The reaction O-H* + Ru(cymene)(chd) → O-Ru(chd)(cymene·H)* (Ru(cymene)(chd) = (1,3-cyclohexadiene)(p-cymene)ruthenium) at a full inhibitor layer of bis(dimethylamino)dimethylsilane (bound by SiMe2(NMe2)2 + H* → SiC4H12N* + C2H7N; 0.7 per nm²) on methylated amorphous SiO2 (a model of SiOCH), with 2.8 Si-CH3 and 1.4 OH per nm² (1.45 nm² cell, gas at 10 Pa) was studied in transition-state theory on r2SCAN+rVV10 (remark: not checked against measurements; an unconfirmed saddle; one patch of a glass that a learned potential made; the slab may have a lower form; with estimated vibrations), where its log10 of the first-order pre-exponential factor for reaction of the adsorbed species in s⁻¹ at 250 °C equals 11.9 and its log10 of the rate constant from the adsorbed state in s⁻¹ at 250 °C equals -5.0.